With transition-state theory on RPBE with r2SCAN+rVV10's prefactor, we obtain for a single Cu adatom at a B-type step on Cu(111) with Ta in every other edge site (remark: the same calculation in r2SCAN+rVV10 missed its lab check on barriers; the adatom is metastable, as it's lower once it enters or rearranges the surface; the added element's arrangement is assumed; only a scale, as the barrier is under 3 kT) a rate per path of hopping on the terrace (25 °C) of 5.1e+11 s⁻¹, a rate per path of hopping on the terrace (100 °C) of 6.8e+11 s⁻¹, a rate per path of hopping on the terrace (250 °C) of 9.3e+11 s⁻¹ and a rate per path of hopping on the terrace (400 °C) of 1.1e+12 s⁻¹.
With transition-state theory on RPBE with PBEsol's prefactor, we obtain for a single Rh adatom at a B-type step on Rh(111) with Cu in every other edge site (remark: the same calculation in r2SCAN+rVV10 missed its lab check on barriers; the adatom is metastable, as it's lower once it enters or rearranges the surface; the added element's arrangement is assumed) a rate per path of hopping on the terrace (25 °C) of 1.3e+09 s⁻¹, a rate per path of hopping on the terrace (100 °C) of 5.9e+09 s⁻¹, a rate per path of hopping on the terrace (250 °C) of 3.2e+10 s⁻¹ and a rate per path of hopping on the terrace (400 °C) of 8.3e+10 s⁻¹.